Computed values

Within a mean-field microkinetic model on optB88-vdW//rev-vdW-DF2 (worse than guessing on published processes), thermal atomic layer deposition of Mo on Mo(110) from Mo(C6H6)(CO)3 and O2, with Mo(C6H6)(CO)3 dosed first (doses: 10 Pa for 2 s then 100 Pa for 10 s, with 5 s purges) (remark: this model missed its lab check; the model has no sink for the precursor's carbon, so any that stays limits growth; saturation is unsure, as dense layers rebuild the surface; no growth of Mo, with solid MoO2 favoured; that may be false, as this functional puts deposition too far uphill; the lack of growth may be false, as a ligand can't leave in the model) is found to have a net Mo growth per cycle (100 °C) of 0.00 atoms/nm² and a net Mo growth per cycle (200 °C) of 0.00 atoms/nm².